{"formula": "SrLu2Se4", "sg": "Fd-3m", "xc": "HSEsol", "calculated minimum vertical band gap [eV]": 3.217}
{"formula": "Cu3In", "sg": "Pm-3m", "xc": "HSE06 hybrid DFT", "average DOS within approximately ±0.2 eV of the Fermi level [states/eV per atom]": 0.222, "avg. Fermi velocity v_F [10⁵ m/s]": 14.41}
{"formula": "Pb4S4SeZn", "sg": "R3m", "xc": "HSE06 hybrid DFT", "V/N [Å^3/atom]": 25.4}
{"formula": "ordered Cd0.4Zn0.6S0.2Se0.8", "sg": "Cm", "xc": "DFT-LDA", "hole effective mass (harmonic mean over directions) [m₀]": 0.200}